Task: estimate the r2SCAN result for InRh₃V₂ in P4/mmm, #123.
Answer: logarithmic volume derivative of the magnetic moment 2.08 and bulk modulus B 203 GPa